{"formula": "amorphous As2Se3", "case": "one NO molecule", "xc": "r2SCAN+rVV10", "remark": "not checked against measurements; a learned potential made the glass; the search can miss sites where the gas takes an electron or reacts", "solution energy at the lowest site (from the free gas, negative if bound, median over 5 cells) [eV]": -0.34, "solution energy at the lowest site with zero-point energy (from the free gas, negative if bound, median over 5 cells) [eV]": -0.31}